Relaxed structures from a DFT study of the aqueous oxidation of the Ge-H bond of Ge(GeH3)3-H (a cluster model of germanium) by H2O2 with HF; 3 further explicit waters, its parts already together, one-step oxidation

They can include metastable forms and fragments. Learned potentials proposed many of the starting structures.

The reactants' complex (1 F, 4 Ge, 19 H and 5 O atoms, singlet), relaxed in B3LYP-D4 in a continuum of water:
29
pbc="F F F"
Ge 2.298 -1.043 -0.727
Ge 0.326 -1.165 0.702
Ge -0.276 -3.493 1.095
Ge 0.777 -0.026 2.811
H -0.86 -0.466 -0.002
O 0.945 2.522 -0.263
O 0.244 3.376 0.656
F -2.922 2.027 -1.484
O -0.623 -0.908 -3.037
O -0.715 1.697 -2.321
O -2.057 2.09 1.099
H 2.588 0.409 -1.163
H 3.532 -1.567 0.038
H 2.131 -1.9 -2.002
H -0.599 -4.21 -0.234
H 0.893 -4.241 1.771
H -1.512 -3.606 2.013
H -0.523 0.224 3.606
H 1.722 -0.879 3.683
H 1.459 1.338 2.567
H -2.48 2.039 0.214
H -0.612 2.88 0.821
H -1.954 1.877 -1.869
H 0.274 -1.235 -3.216
H -0.909 -1.415 -2.259
H -0.604 0.737 -2.556
H -0.091 1.891 -1.582
H -1.852 1.168 1.325
H 1.399 1.879 0.314

The products' complex (1 F, 4 Ge, 19 H and 5 O atoms, singlet), relaxed in B3LYP-D4 in a continuum of water:
29
pbc="F F F"
Ge -2.525 2.523 -0.47
Ge -0.316 1.598 0.02
Ge 1.433 2.334 -1.522
Ge 0.312 1.722 2.375
H -0.631 -0.502 -1.159
O -0.451 -0.24 -0.221
O 1.828 -1.624 -0.053
F 1.734 -2.501 -2.263
O -1.307 -1.732 1.881
O -0.588 -1.103 -2.81
O 0.967 -3.264 1.926
H -2.513 4.053 -0.275
H -2.924 2.212 -1.927
H -3.581 1.91 0.473
H 1.024 2.026 -2.977
H 2.754 1.601 -1.214
H 1.662 3.852 -1.382
H 0.504 3.192 2.797
H -0.792 1.094 3.252
H 1.628 0.955 2.614
H -1.335 -1.108 2.623
H 1.022 -1.032 -0.051
H 1.802 -2.146 -1.265
H -1.065 -1.175 1.098
H 0.102 -2.783 1.984
H 1.618 -2.309 0.636
H 0.212 -1.668 -2.739
H 0.738 -4.167 1.657
H -1.311 -1.717 -3.009
